Calculated properties

When the reaction Ga* + 3 F* + 2 HCOOH(g) → GaF(HCOO)2(g) + 2 HF(g) at the added Ga atom (originally bonded to 6 F) on GaF3(01-12) with one added GaF3 unit (2.01 nm² cell) is calculated with HSE06-D3(BJ)//r2SCAN+rVV10 (remark: r2SCAN+rVV10 missed its lab check on which materials etch), the ΔE_rxn per atom removed (overall reaction) is 1.95 eV.

When an In atom (with a share of the trapped electrons; neighbours O at 2.15, 2.15, 2.18, 2.21 and 2.45 Å; nearest metal In at 2.86 Å; 2.67 Å from the defect) at interstitial H (charge -1; as a hydroxyl; nearest metals In at 2.4 Å, In at 2.5 Å, In at 2.7 Å, In at 2.9 Å and In at 2.9 Å) in amorphous In2O3 is calculated with HSE06 on r2SCAN geometries (remark: such values missed their lab check, which had only other elements; a learned potential made the glass; it may ionize in a larger cell; metals trap two of the electrons, and in HSE06 such forms are almost never as stable as charge +1; includes a lasting rearrangement of the glass), the ¹¹⁵In quadrupolar coupling constant C_Q is 233 MHz and the quadrupolar asymmetry parameter ηQ is 0.16.

We ran optB88-vdW//rev-vdW-DF2 on the reaction Al(N(CH3)2)Cl* → AlCl* + N(CH3)2* on Al-terminated NiAl(100) (remark: this method puts whole depositions too far uphill) and found that its reaction energy relative to isolated adsorbed species, without coadsorbate interactions is -0.14 eV.

When an N atom (bonded to 2 C and Zr, and to Hf of the surface; N-C 1.46 to 1.47 Å, N-Zr 2.30 Å, N-surface Hf 2.30 Å) of intact adsorbed ZrCp(NMe2)3 on clean monoclinic HfO₂(1̄11) surface (surface concentration Γ = 0.76 nm⁻²) is calculated with r2SCAN on r2SCAN+rVV10 geometries, the ground-state partial charge on N from Bader analysis is -1.30 e, the Bader charge on core-ionised N, counting the hole's positive charge is -1.21 e and the gain in QTAIM electron population of the adsorbate due to the core hole (exaggerates the charge transfer) is 0.20.

When zinc blende AlN co-doped with 8.33% Ga and 8.33% Gd on the cation sites (σ = 0, single SQS configuration, Al₄₀Ga₄Gd₄N₄₈) is calculated with HSE06 on r2SCAN+rVV10 geometries (remark: not checked against measurements; 4f levels left out), the VBM relative to wurtzite, aligned at the anions is -0.23 eV and the CBM offset from the wurtzite phase with alignment at the anions is -0.54 eV.

When one impact of a neutral 25 eV Ar atom on β-Si3N4(0001) with 6.0 NH2 and 6.0 NH per nm², after 4.0 exchanges per nm² of NH2 for F (incident along the normal, on a line that passes 1.43 Å from F 0.2 Å below the top and 1.64 Å from H 0.8 Å below the top, slab at 0 K, depths below the host's highest atom, negative above it) is calculated with r2SCAN molecular dynamics (remark: one trajectory, not a mean), the kinetic energy (KE) of the bombarding particle after 1.2 fs is 25.03 eV, the kinetic energy (KE) of the bombarding particle after 7.1 fs is 24.90 eV, the kinetic energy (KE) of the bombarding particle after 13 fs is 23.86 eV, the kinetic energy (KE) of the bombarding particle after 19 fs is 20.00 eV, the kinetic energy (KE) of the bombarding particle after 26.9 fs is 11.75 eV and the kinetic energy (KE) of the bombarding particle after 31.4 fs is 6.11 eV.

We ran HSE06 on a Se dopant on an O site (SeO) in beta-gallium sesquioxide (space group C2/m) (4-coordinate O site, mean O–Ga bond length 2.01 Å, spin-only moments 0 μB (charge +6) and 1 μB (charge +5)) (remark: it has rearranged away from the named sites; one charge is never the lowest (negative U); an unsure charge correction) and found that its transition level ε(6+/5+) measured from the VBM is 1.32 eV and its transition level ε(6+/5+) measured down from the CBM is 2.89 eV.

We ran G0W0@ωB97X-D3(BJ)//ωB97X-D3(BJ) on gaseous GeH(CF3) (name: hydrido(trifluoromethyl)germanium) and found that its ionization energy of occupied level 1, counted from the highest, degenerate levels grouped is 10.1 eV, its ionization energy of occupied level 2, counted from the highest, degenerate levels grouped is 11.8 eV, its ionization energy of occupied level 3, counted from the highest, degenerate levels grouped is 14.9 eV, its ionization energy of occupied level 4, counted from the highest, degenerate levels grouped is 15.5 eV, its ionization energy of occupied level 5, counted from the highest, degenerate levels grouped is 16.5 eV and its ionization energy of occupied level 6, counted from the highest, degenerate levels grouped is 16.7 eV.

We ran LC-ωPBE-D3(BJ)/SMD//B3LYP-D4 on the aqueous cleavage of the Si-O bond of Si(OH)3-OGe(OH)3 (a cluster model of SiGe's oxide) by two HF (explicit solvation by 3 extra waters, 1 molar etchant in preassociated form, associative channel) (remark: this method missed its lab check; the change with temperature is unreliable; a lower path may exist) and found that its log10 of the per-bond transition state theory rate in s⁻¹ at 80 °C with 1 M preformed etchant complex is 2.6.

We ran r2SCAN on interstitial H near the interface of HfO2/SiO2 on Si(001) (model 2) (0.6 Å into the Si from interface 4, the lower (001) face of Si against SiO2, bonded to 1 O at charge +1, bonded to 1 Hf + 1 Si at charge -1) (remark: one site in one model; shallow levels aren't counted; its depth differs with its charge) and found that its equilibrium charge state at EF = E_VBM of Si is 1 e and its most stable charge state for a Fermi level at the Si conduction-band edge is -1 e.

We ran BEEF-vdW on rev-vdW-DF2 geometries on an ordered monolayer of the thiol C11H22S (R-SH → RS* + H*, R = undec-10-enyl, H* on a surface anion) on bare wurtzite ZnO(10-10) (2.98 molecules per nm², 1 per cell) (remark: not checked against measurements) and found that its monolayer formation energy per molecule from the uncoated substrate and the vapor (negative values favorable) is -2.28 eV.

When an O atom (bonded to 1 In and 2 Ga at 1.85 to 2.22 Å) in indium gallium oxide (amorphous, 1 In per 2 Ga) (defect-free, melt-quenched sample 3) is calculated with LAK on r2SCAN geometries (remark: such values missed their lab check; a learned potential made the glass), the ¹⁷O quadrupole coupling constant (C_Q) is 4.24 MHz.

We ran rev-vdW-DF2 on r2SCAN+rVV10 geometries on the reaction Y-O + NH3 → Y-NH2 + H-O of one molecule with one Y-O bond in vitreous Y₂O₃ (for a single typical 2.21 Å bond, target Y 6-fold coordinated by O, leaving O 4-fold by Y at 94°, 106° and 132° to the bond) (remark: not checked against measurements; a learned potential made the glass; other bonds change too; the search is unsure in glasses with a metal; includes a lasting rearrangement of the glass) and found that its insertion energy of the intact molecule from the gas phase to a site beside the bond in the empty glass is 0.97 eV.

When an O atom (neighbours Ga at 1.82 Å (which has 4 O), Zn at 1.89 Å (3 O), Ga at 1.89 Å (4 O); 2.89 Å from the defect) at an O vacancy (charge +2; the missing O was bonded to 2 Ga and 2 Zn; nearest metals Ga at 1.9 Å, Zn at 2.2 Å, Zn at 2.3 Å, Ga at 3.3 Å and Zn at 3.6 Å) in gallium zinc oxide (amorphous, 1 Ga per 1 Zn) (1 eV broadening, energies calibrated against the measured ZnO peak) is calculated with LAK with a full core hole on r2SCAN geometries (remark: such values missed their lab check; a learned potential made the glass; includes a lasting rearrangement of the glass), the O K-edge XANES onset energy at σ = 0.25 Mb is 532.29 eV, the center of gravity of the O K-edge absorption from 528 to 548 eV is 538.76 eV, the X-ray absorption peak energy Ep (O K edge, 1st of 3 peaks) is 533.3 eV, the absorption peak position E_peak at the O K edge (peak 2 of 3) is 535.2 eV and the position of the 3rd of 3 oxygen K-edge X-ray absorption peaks is 536.9 eV.

When a regular O atom (as a self-trapping site) near the interface of amorphous HfO2 on amorphous SiO2 (layer: amorphous HfO₂, distance from interface 2: 4.6 Å, bonded atoms: 2 Hf) is calculated with HISS (remark: one site in one model; shallow levels aren't counted; the defect moves or rebonds away from this site; a charge that is stable in HSE06 wasn't tried in r2SCAN), the equilibrium charge state for EF = E_VBM of a-HfO₂ is 3 e and the q(EF = E_CBM), a-HfO₂ is 0.00 e.

We ran TASK on an As vacancy with added H near the interface of Al2O3 on cation-terminated In0.5Ga0.5As(001) (4.9 Å into the In0.5Ga0.5As from interface 1, the upper cation-terminated (001) face of In0.5Ga0.5As against Al2O3) (remark: one site in one model; one charge is only metastable; the same calculation in HSE06 missed its lab check) and found that its defect transition level (+2/0) above EV of In₀.₅Ga₀.₅As is -0.01 eV and its defect transition level (+1/0) above EV of In₀.₅Ga₀.₅As is -0.27 eV.